{"formula": "near-interface trivalent germanium (two Ge back bonds, one O back bond), Al₂O₃ on Ge(001)", "case": "0.8 Å below the upper Al₂O₃/Ge(001) interface (interface 1), in the Ge", "xc": "TASK", "remark": "one site in one model; one charge is only metastable; the same calculation in HSE06 failed its lab check on Si and SiC", "(+1/0) charge transition level above the Ge VBM [eV]": -0.64, "(0/-1) charge transition level above the Ge VBM [eV]": -0.12}
{"formula": "hydroxylated m-ZrO₂(1̄11) surface (4.5 bridging OH/nm²)", "case": "reaction [C4H9S]* + HfCl4 → Cl* + [C4H9S]HfCl3 at a full inhibitor layer of butanethiol (bound by BuSH + OH* → C4H9S* + H2O; 3.0 per nm²), less one molecule per cell,, surface cell area 1.33 nm²", "xc": "rev-vdW-DF2//r2SCAN+rVV10", "remark": "not checked against measurements; from a constrained structure, not a true saddle; the products lie above the transition state; the top may be a constrained point on the way into the layer", "TS energy relative to separated reactants [eV]": -0.79}